DFT results

r2SCAN+U predicts that orthorhombic Co2 La3 O12 Sr1 Ti2 (space group C222) has a nearest neighbours (Ti–O) of 1.92 Å, a nearest neighbours (Co–O) of 2.00 Å, a nearest neighbours (La–O) of 2.51 Å and a nearest neighbours (Sr–O) of 2.60 Å.
DFT-r2SCAN predicts that tetragonal C1 Fe1 Mn2 Ta1 (space group P4/mmm) has a nearest neighbours (Mn–C) of 1.91 Å, a nearest neighbours (Fe–C) of 1.92 Å and a nearest neighbours (Ta–Fe) of 2.70 Å.
DFT-r2SCAN predicts that orthorhombic Ag1 Ga1 Y3 (space group Cmcm) has a nearest neighbours (Y–Ag) of 3.10 Å and a nearest neighbours (Y–Ga) of 3.11 Å.
DFT-r2SCAN predicts that Na2AmF6 (space group P-1) has a nearest neighbours (Am–F) of 2.18 Å and a nearest neighbours (Na–F) of 2.24 Å.
DFT-r2SCAN gives orthorhombic Ba2 Bi1 O5 Sc1 (space group Cmc2_1) a nearest neighbours (Sc–O) of 1.97 Å, a nearest neighbours (Bi–O) of 2.21 Å and a nearest neighbours (Ba–O) of 2.65 Å.
DFT-r2SCAN gives triclinic B2 H2 In2 O18 P4 Rb2 (space group P-1) a nearest neighbours (H–O) of 0.97 Å, a nearest neighbours (B–O) of 1.45 Å, a nearest neighbours (P–O) of 1.51 Å, a nearest neighbours (In–O) of 2.13 Å and a nearest neighbours (Rb–O) of 2.90 Å.
r2SCAN+rVV10 predicts that monoclinic Bi2 P1 Se1 Sr6 (space group P2_1/c) has a nearest neighbours (Sr–P) of 2.93 Å, a nearest neighbours (Sr–Se) of 3.03 Å and a nearest neighbours (Sr–Bi) of 3.37 Å.
r2SCAN+rVV10 predicts that CsKGa2Cl8 (space group R-3) has a nearest neighbours (Ga–Cl) of 2.18 Å, a nearest neighbours (K–Cl) of 3.13 Å and a nearest neighbours (Cs–Cl) of 3.57 Å.
r2SCAN+rVV10 predicts that monoclinic Ag1 Ba1 Sc1 Te3 (space group P2_1/m) has a nearest neighbours (Ag–Te) of 2.81 Å, a nearest neighbours (Sc–Te) of 2.92 Å and a nearest neighbours (Ba–Te) of 3.45 Å.
r2SCAN+U predicts that monoclinic Cr1 Mg1 Mn3 O8 (space group Cm) has a nearest neighbours (Mn–O) of 1.86 Å, a nearest neighbours (Mg–O) of 1.96 Å and a nearest neighbours (Cr–O) of 1.97 Å.
DFT-r2SCAN predicts that cubic Pb3 Y1 (space group Pm-3m) has a nearest neighbours (Y–Pb) of 3.44 Å.
r2SCAN+rVV10 predicts that monoclinic Cd(H2PO4)2·2H2O (space group P2_1/c) has a nearest neighbours (H–O) of 0.99 Å, a nearest neighbours (P–O) of 1.51 Å and a nearest neighbours (Cd–O) of 2.27 Å.